LuPdSn (P-62m): calculated and measured properties

### Lattice constant c
| source | value | notes |
|---|---|---|
| measured | 3.783 Å | Fe2P type |
| PBEsol | 3.802 Å | calculated |

### Lattice constant a
| source | value | notes |
|---|---|---|
| measured | 7.513 Å | Fe2P type |
| PBEsol | 7.453 Å | calculated |